Calculated properties

According to GGA-PBEsol, rutile TiO2–HfO2 with (110) superlattice ordering (1 and 1 cation planes in turn, stress-free, space group Pm, the ideal rutile cell's axes a ≤ b, single domain at 0 K and fixed strain) (remark: the same calculation in r2SCAN+rVV10 missed its lab check; the cell is polar, so this may be a frozen ferroelectric's response; undoped rutile TiO2 comes out much too soft) has a directionally averaged static relative permittivity εr of 69.0, a static permittivity ε⊥ perpendicular to the layers of 45.7, an εa(0) of 36.5, a static dielectric constant along b of 36.5 and a total (ionic + electronic) dielectric constant in the c direction of 134.

According to HSE06 ΔSCF on r2SCAN+rVV10 geometries, a C atom (in C8H25N4Zr; bonded to 3 H and N; one of 8 alike) of reacted Zr(NMe2)4 (turned into C8H25N4Zr (with H from the slab, on Hf and O)) on a-HfO2 functionalized with OH at 6.7 groups/nm² (adsorbed at an areal density of 0.84/nm²) (remark: its lab check passed, but had no case like this; one small patch, and a learned potential made the glass; other products may be lower) has a BE(C 1s) relative to E_vac of the surface prior to adsorption (single-line experimental calibration) of 290.46 eV.

According to r2SCAN+rVV10, tetragonal ZrO2 in P42/nmc with Y at 12.5% and Ge at 6.25% of the cation sites and O vacancies at 3.12% of the O sites for charge neutrality (fully relaxed, single Zr26Y4Ge2O62 SQS) (remark: not checked against measurements) has a calculated band gap (counting any defect levels) of 4.43 eV.

At the optB88-vdW//rev-vdW-DF2 level, layer of Co adatoms on the (110) surface of CoAl with mixed Al-Co termination (slab area 0.91 × 10⁻¹⁴ cm² per cell) (remark: not checked against measurements; at best metastable in rev-vdW-DF2; lies above a mixture of thinner and denser layers in rev-vdW-DF2) shows an E_f per adsorbate at 18.6 nm⁻² (average, referenced to bulk Co) of 0.35 eV.